DFT results

GaAlS3, 2D sheet | r2SCAN | valence band maximum below the vacuum level 7.07 eV
K4H3F(100) surface (#139), 8.2 Å film | PBEsol | valence band maximum below the vacuum level 3.75 eV
MgZrN2, (001) thin film, about 11 Å thick ({11-20} on the underlying hexagonal axes), with Cd for the outermost Mg | HSEsol | valence band maximum below the vacuum level 4.43 eV
Cs2NbSeCl5(100) surface (#107), 3.6 Å film | HSE06 | valence band maximum below the vacuum level 6.77 eV
NiSeO3(100) surface (#62), 8.8 Å film | HSE06 (remark: not the ground state) | valence band maximum below the vacuum level 7.68 eV
MgHg4SeTe4(100) surface (#44), 6.8 Å film | AM05 | valence band maximum below the vacuum level 4.96 eV
Sr2PdO4(010) surface (#55), 14.6 Å film | HISS+SOC | valence band maximum below the vacuum level 5.48 eV
Ge3Se4(010) surface (#12), 5.6 Å film | r2SCAN | valence band maximum below the vacuum level 4.75 eV
Al2BPAs2 (P3m1), (11-20) surface, 5.6 Å film | vdW-DF | valence band maximum below the vacuum level 4.68 eV
InGa3AsSb3(11-20) surface (#160), 4.3 Å film | HISS (remark: doubtful: this k-mesh is coarse for a metal) | valence band maximum below the vacuum level 5.55 eV
MgLaNO(100) surface (#29), 8.5 Å film | r²SCAN+D3(BJ)-ATM | valence band maximum below the vacuum level 3.62 eV
CuAsSe2, (100) film, about 8 Å thick (on the ordered crystal's own axes), with Sb for the outermost As | PBEsol | valence band maximum below the vacuum level 4.63 eV